Task: estimate the optPBE-vdW result for BaPdLiGa in R3m, No. 160.
Answer: formation energy -0.53 eV atom⁻¹

Task: estimate the vdW-DF2 result for Hf3Fe4Sn in R-3m, No. 166.
Answer: formation energy -0.26 eV atom⁻¹

Q: What does DFT-r2SCAN give for Ga6As3Sb2Bi in C2/m, No. 12?
A: The formation energy is 0.01 eV atom⁻¹.

Q: What does DFT-r2SCAN give for VSTe in I212121, No. 24?
A: The formation energy is -0.47 eV atom⁻¹.